First-principles data

## monoclinic Al1 Ga1 N1 Sb1 (010) surface [Cc], 3.7 Å slab
LDA results
electron affinity (EA): 3.8 eV

## orthorhombic Ag2 Ba3 Cu1 In3 Mg6 [Fmm2]
PBEsol results
DOS within ~0.4 eV of E_F: 0.662 states/eV per atom